At the HSE06+SOC level, hole carriers in SrNiO₃ (P6₃mc, #186) shows a Seebeck coefficient at 900 K (doping 1e+18 per cm³) of 856 μV/K, a Seebeck coefficient at 900 K (doping 1e+19 per cm³) of 658 μV/K, a Seebeck coefficient at 900 K (doping 1e+20 per cm³) of 461 μV/K and a Seebeck coefficient at 900 K (doping 1e+21 per cm³) of 270 μV/K.

According to G0W0 from r2SCAN, high-temperature Ru₂Ge₃ (with r2SCAN cell and atomic positions) has a calculated least direct gap of 0.61 eV. Experimentally, it has a band gap of 0.34 eV (tetragonal (high-temperature), high-temperature phase, from resistivity, resistivity vs temperature).

According to r2SCAN, the 197Au Mössbauer spectrum of NiPd2AuAl4 (R-3m) has a quadrupole splitting (Au) of 0.26 mm/s, a field gradient Vzz (Au) of 2.49 ×10²¹ V/m² and a field gradient's asymmetry (Au) of 0.00.

According to r2SCAN, Ca3Ir2Ge4 (C2/m) has a field gradient Vzz (Ir) of 9.88 ×10²¹ V/m², a field gradient's asymmetry (Ir) of 0.96, a quadrupole coupling size (Ir) of 195 MHz and a highest NQR line (Ir) of 112 MHz.

According to r2SCAN, MgPtZn₂ (I4/mmm, #139) has a field gradient Vzz (Pt) of -13.9 ×10²¹ V/m² and a field gradient's asymmetry (Pt) of 0.00.

According to r2SCAN, the Mössbauer hyperfine parameters of 197Au in CaSc₂Au₂ (P4/mbm, #127) has a quadrupole splitting (Au) of -2.01 mm/s, a field gradient Vzz (Au) of -17.3 ×10²¹ V/m² and a field gradient's asymmetry (Au) of 0.79.

At the r2SCAN+SOC level, MnPd4Zn5 (P4/mmm) shows a magnetic anisotropy energy of 0.12 meV per magnetic atom.

According to r2SCAN+SOC, Sc₂Fe₃Cu (P6₃/mmc, #194) has an orbital moments (spins along c, Fe) of 0.054 μB and an orbital moments (spins along a, Fe) of 0.045 μB.

According to r2SCAN, ZnS (P3m1, #156) has a hole Frohlich coupling of 1.11, a hole polaron binding of 48 meV and a hole polaron mass of 1.5 m_e.

At the r2SCAN+rVV10 shifted to the HSE06 gap level, C11H8Cl4N3ORe (P-1) shows a direct absorption at 589 nm of 9.3 per μm.

According to r2SCAN with HSE06 band edges, the point defect W_Ga in ZnInGaO₄ (R3m, #160) (remark: further charges may be stable) has a transition level below conduction band (+3/+2) of 0.74 eV.

According to r2SCAN+SOC, hole carriers in Sn₂As₂Te₅ (P-3m1, #164) (remark: The undoped crystal's own electrons and holes change the coefficient by 10 μV/K or more up to 10¹⁹ per cm³ at 300 K, up to 10²⁰ at 600 K and up to 10²⁰ at 900 K, and the second set's often at heavier doping and lower temperature too. Those values hang on the gap, and on giving electrons and holes the same relaxation time. r2SCAN usually makes a gap too narrow) has a Seebeck coefficient at 600 K (doping 1e+21 per cm³) of 67 μV/K.

At the r2SCAN+SOC level, SrCr(AsO4)2 (C2/m) shows a magnetic anisotropy constant of 0.098 MJ/m³ and a magnetic anisotropy energy of 0.098 meV per magnetic atom.

At the r2SCAN level, Pd₉Au₂Sn (P4/mmm, #123) shows a field gradient Vzz (Au) of 0.99 ×10²¹ V/m², a field gradient's asymmetry (Au) of 0.00, a quadrupole coupling size (Au) of 13.1 MHz and a highest NQR line (Au) of 6.53 MHz.

At the r2SCAN level, Sr2Ni3IrSn4 (P-4m2) shows a field gradient Vzz (Ir) of -2.59 ×10²¹ V/m² and a field gradient's asymmetry (Ir) of 0.00.

At the r2SCAN level, Ca₈N₄S (F-43m, #216) shows an electron polaron mass of 2.0 m_e and a hole polaron mass of 4.7 m_e.

At the r2SCAN+SOC level, MnFeNi₆ (P4/mmm, #123) shows an orbital moments (spins along c, Mn) of 0.013 μB, an orbital moments (spins along c, Fe) of 0.050 μB, an orbital moments (spins along a, Mn) of 0.014 μB and an orbital moments (spins along a, Fe) of 0.048 μB.

At the GW (G0W0 from r2SCAN) level, ordered Mg₀.₁₂₅Zn₀.₈₇₅O (P3m1, #156) shows a calculated band gap with spin-orbit coupling of 3.49 eV.

At the r2SCAN level, Sr2(CN2)F2 (P-3m1) (at 300 K) shows a lattice thermal conductivity (a) of 8.7 W/(m K), a lattice thermal conductivity (b) of 8.7 W/(m K) and a lattice thermal conductivity (c) of 3.9 W/(m K).

At the r2SCAN+SOC level, Cs₃PbMn₂Br₉ (P-3m1, #164) shows a magnetic anisotropy constant of 0.0078 MJ/m³ and a magnetic anisotropy energy of 0.012 meV per magnetic atom.

At the r2SCAN+rVV10 level, WSi₂(001) on a CuRhO₂(10-14) substrate shows an interface dipole of -0.99 eV.

According to r2SCAN+rVV10 with HSE06 band edges, P2/c ScTaO4(110) on Fm-3m PbSe(110) (remark: this method missed its lab check) has a conduction offset (film less substrate) of 2.07 eV.

At the r2SCAN+SOC level, GeSi₂S₆ (C2/c, #15) shows a undoped conductivity over relaxation time (best conducting, 900 K) of 3.2e-05 ×10¹⁸ per Ω m s, a undoped conductivity over relaxation time (second, 900 K) of 1.2e-05 ×10¹⁸ per Ω m s and a undoped conductivity over relaxation time (third, 900 K) of 5.9e-06 ×10¹⁸ per Ω m s.

At the r2SCAN level, HfPt₇Ge₂ (I4/mmm, #139) shows a field gradient Vzz (Ge) of 0.38 ×10²¹ V/m².

At the r2SCAN level, La4NiPt (P21/m) shows an energy above hull of 36 meV/atom, a cohesive energy of 4.88 eV/atom, a states at Fermi level of 0.89 per eV per atom, an unenhanced Sommerfeld coefficient of 12.54 mJ/(mol K²), a density of 7.61 g/cm³ and a formation energy with spin-orbit coupling of -0.524 eV/atom.

At the r2SCAN with HSE06 band edges level, Ti on Al's site in Ba3AlF9 (Pnma) shows a transition level above valence band (-2/-3) of 8.49 eV and a transition level below conduction band (-2/-3) of 0.46 eV.

According to r2SCAN+SOC, Mn₄Ni₁₅Pd (P4/mmm, #123) has a magnetic anisotropy constant of -0.22 MJ/m³ and a magnetic anisotropy energy of -0.017 meV per magnetic atom.

At the r2SCAN level, SrTi₄(AsO₄)₆ (R-3, #148) (300 K) shows a lattice thermal conductivity within one 100 nm grain (a) of 1.4 W/(m K) and a lattice thermal conductivity within one 100 nm grain (b) of 1.4 W/(m K).

According to r2SCAN, Ca6Ge2N (Fm-3m) has a magnetic moment of 0.0 μB/atom.

At the r2SCAN+SOC level, Ca₂CoSi (R3m, #160) shows an orbital moments (spins along b, Co) of 0.060 μB and an orbital moments (spins along [0.74 0.37 1], Co) of 0.049 μB.

At the r2SCAN level, BaMgZn (P-62m) shows a field gradient Vzz (Ba) of 4.10 ×10²¹ V/m², a field gradient's asymmetry (Ba) of 0.17, a quadrupole coupling size (Ba) of 23.4 MHz and a highest NQR line (Ba) of 11.8 MHz.

According to r2SCAN+SOC, MnPt₇Ge₂Bi₂ (I4/mmm, #139) has an orbital moments (spins along c, Mn) of 0.039 μB, an orbital moments (spins along c, Ge) of -0.002 μB, an orbital moments (spins along a, Mn) of 0.024 μB and an orbital moments (spins along a, Ge) of 0.004 μB.